DFT results

Calculations on Sb substituting for Si at the coincidence interface of B20 CoSi(001) with N-terminated TiN(111) (one solute atom per 1.15 nm², matched at 6:15 surface cells, rotated by 0°, TiN strained by 1.5% and -2.4%) with RPBE (remark: the same calculation in r2SCAN missed its lab check; an idealized interface, with no sites tried inside the TiN; the host has moments that may be an artifact; the interface was relaxed in a higher electronic state) yield a Rice-Wang change in work of separation per solute atom, solute on the CoSi fracture surface (negative if embrittling) of -1.32 eV.

With RPBE+D4, we obtain for Zn impurity at the coincidence-matched Mo(110)/bilayer-graphene heterointerface (1 solute atom/1.12 nm², supercell matching 16:22 surface cells, rotation θ = 6.2°, ε(graphene) = -0.1%, -2.6%) (remark: the same calculation in r2SCAN missed its lab check; an idealized interface, with no sites tried inside the graphene; its dispersion energy is unsure; its electronic state is unsure) a Rice-Wang change in work of separation per solute atom, solute on the Mo fracture surface (negative if embrittling) of -0.32 eV.